Calculated properties

formula & space group & system & method & remark & result \\
\hline
monoclinic ClFK2O4S2 & Pm & -2% uniaxial deformation along [100] & HSE06@PBE & - & computed bandgap energy 2.64 eV \\
Nb4SSe7 & P3m1 & - & rev-vdW-DF2 & doubtful: it includes the strain energy of another functional's geometry & E_f -0.89 eV/atom \\